Zr₃LiN₄ in Pm-3m | r²SCAN | resistivity at 300 K of a square wire 8 nm wide in r2SCAN: 31.3 μΩ cm
PtSrSb in P-6m2 | r²SCAN | resistivity at 300 K of a square wire 8 nm wide in r2SCAN: 28.6 μΩ cm
Pd₃ScLi in Cmmm | r²SCAN | resistivity at 300 K of a square wire 8 nm wide in r2SCAN: 18.1 μΩ cm
CaCo2B2 in I4/mmm | r²SCAN | resistivity at 300 K of a square wire 8 nm wide in r2SCAN: 44.2 μΩ cm
PdRaAs in P6₃/mmc | r²SCAN | resistivity at 300 K of a square wire 8 nm wide in r2SCAN: 34.9 μΩ cm
Be₂CuNi in Fm-3m | r²SCAN | resistivity at 300 K of a square wire 8 nm wide in r2SCAN: 12.2 μΩ cm
Zr₂CN in R-3m | r²SCAN | resistivity at 300 K of a square wire 8 nm wide in r2SCAN: 26.8 μΩ cm
TiSiTe in P4/nmm | r²SCAN | resistivity at 300 K of a square wire 8 nm wide in r2SCAN: 30.1 μΩ cm
Y4P3Se in Pm-3m | r²SCAN | resistivity at 300 K of a square wire 8 nm wide in r2SCAN: 38.4 μΩ cm | product of density and phonon-limited resistivity at 300 K: 84.1 μΩ cm g/cm³
ThYAs₂ in R-3m | r²SCAN | resistivity at 300 K of a square wire 8 nm wide in r2SCAN: 39.5 μΩ cm
Ag₇Tc₂Ti₃ in P4/mmm | r²SCAN | resistivity at 300 K of a square wire 8 nm wide in r2SCAN: 29.1 μΩ cm
Heusler InPd₂Lu in Fm-3m | r²SCAN | resistivity at 300 K of a square wire 8 nm wide in r2SCAN: 24.7 μΩ cm